Computed values

At the r2SCAN on HSE06 geometries level, Mg on Si's site next to interstitial Cu in α-quartz SiO2 in P3221 (charge +2, spin 3/2, about C1 symmetry, nucleus: Cu with 3 O at 1.85 to 1.94 Å, part of the defect, 3.95 Å from the atom with the most spin) (remark: transition-metal guests' couplings missed their lab check; the orbital term is left out, and may be large) shows a ⁶³Cu anisotropic hyperfine constant b (A∥ = a + 2b) of -82.1 MHz.

According to r²SCAN, one impact of a neutral 50 eV Ar atom on chlorinated monoclinic HfO2(-111), with 2.3 terminal Cl and 6.9 bridging Cl per nm² (incident along the normal, aimed at a point 0.1 Å from the highest Hf atom, on a line that passes 0.10 Å from Hf at the top and 1.27 Å from O 1.5 Å below the top, slab at 0 K, at the moment of the greatest force on the projectile) (remark: not checked against measurements; one trajectory, not a mean) has a system potential energy measured from that of the unperturbed target and the free projectile of 39.32 eV.

At the HSE06 on r2SCAN geometries level, disilicon dinitride oxide (Si2N2O) in Cmc21 (sinoite structure, axes c < b < a, uniaxial tension along [001], other stresses relaxed) (remark: the same calculation in r2SCAN missed its lab check) shows an estimated ideal tensile strength σ_ideal at the r2SCAN peak-stress strain of 50.2 GPa.

At the r²SCAN level, a Zn atom (neighbours O at 1.87, 1.89 and 2.02 Å; nearest metal Zn at 2.65 Å; 2.58 Å from the defect) at interstitial H (charge +1; as a hydroxyl; nearest metals Zn at 2.2 Å, Ga at 2.3 Å, Zn at 2.4 Å, Zn at 2.6 Å and Ga at 2.6 Å) in amorphous Ga-Zn oxide (Ga:Zn = 1:1) (remark: such values missed their lab check; a learned potential made the glass) shows a ⁶⁷Zn quadrupole coupling C_Q (eQV_zz/h) of 46.4 MHz and an asymmetry parameter η of the electric field gradient tensor of 0.75.

According to PBEsol on HSE06 geometries, the titanium–zinc complex (Ti_{Ga}–Zn_{Ga}) in monoclinic gallium oxide (charge +1, spin 1/2, on the Ga site with 4 O at a mean 1.84 Å and the Ga site with 6 O at a mean 2.00 Å, about C1 symmetry, nucleus: O with 3 Ga at 1.87 to 2.01 Å, 2.43 Å from the atom with the most spin) has an isotropic ¹⁷O HFCC of -30.1 MHz, an electron–nuclear dipolar coupling constant T for ¹⁷O (A∥ = A_iso + 2T) of -38.3 MHz, a CQ(¹⁷O) of 1.31 MHz and a Voronoi atomic spin population ρ of 0.241 electrons.

According to PBEsol (partly with r2SCAN force constants) + T-matrix and Boltzmann transport, nitrogen in an interstitial position (N_{i}) in bromellite (beryllium oxide) (direction-averaged, q = -1, n_def = 1e20 cm⁻³, carrier-phonon scattering not included) (remark: the same calculation in r2SCAN missed its lab check on dopants that give free carriers; the defect's scattering is probably a little low) has a reduction in lattice thermal conductivity at 300 K of 56 % and an extra thermal resistivity at T = 300 K of 3.4 m K/kW.

At the optB88-vdW//rev-vdW-DF2 level, atomic Cl on IrSi(011) (axes b < a < c, Si-terminated) precovered with 4.4 PF3 per square nanometre (slab cell with a surface area of 1.57 nm²) (remark: the same calculation in rev-vdW-DF2 missed its lab check on clean surfaces) shows a binding energy to the surface (negative if bound) of -3.35 eV and a ΔΔE_ads vs. clean surface (positive = weaker binding) of 0.25 eV.

At the PBE0-D3(BJ)/SMD//B3LYP-D4 with no outer waters level, Cl⁻ binding to [RhCl2(H2O)4]⁺ in water (giving [RhCl3(H2O)3] + H2O) (remark: the same calculation in ωB97M-V/SMD missed its lab check; the method's mean absolute error on like measurements is 10.0 log units) shows a log10 of the complex formation constant at 25 °C of 11.2.

At the r²SCAN level, the (310) surface of Si in Fd-3m (18.1 Å slab, relaxed in the 1×1 cell, a cut that shares one atomic plane's atoms between the two sides, for the Si atom 1.15 Å below the outermost atom) shows an outward relaxation relative to the bulk-terminated position of -0.46 Å, an in-plane shift Δr∥ from the bulk lattice site of 0.41 Å, a Bader charge of -0.31 e and a minimum Si-Si distance of 2.312 Å.

At the r2SCAN on HSE06 geometries level, the hafnium–hafnium complex (Hf_{Si}–Hf_{Si}) in β-silicon nitride in P63/m (charge -1, spin 1/2, about C1 symmetry, nucleus: Si with 4 N at 1.68 to 1.74 Å, 3.24 Å from the atom with the most spin) (remark: the isotropic part lacks core polarization) shows a ²⁹Si Fermi contact term of -6.93 MHz and an anisotropic part b of the silicon-29 hyperfine interaction (where A∥ = a + 2b) of -0.57 MHz.

According to HSE06 on r2SCAN+rVV10 geometries, (La, F)-codoped ZrO2 in the antipolar Pbca structure (6.25% cation and 3.12% anion substitution, respectively) (fully relaxed, single Zr30La2O62F2 SQS) (remark: not checked against measurements) has an E_HOMO − E_HOMO(polar Pca2_1 phase), anion-aligned of -0.02 eV and a CBO with respect to the polar Pca21 phase, aligned at the anions of -0.20 eV.

According to HSE06, a platinum-on-aluminum substitution (Pt_{Al}) in wurtzite aluminum nitride (N↑ − N↓ equivalent to 2 μB at q = -1 and 1 μB at q = -2) (remark: such values missed their lab check) has a spectral width of the emission at T = 0 K (e⁻ capture, initial q = -1) of 0.38 eV and a luminescence band width at 0 K for capture of a hole by the defect with charge -2 of 0.41 eV.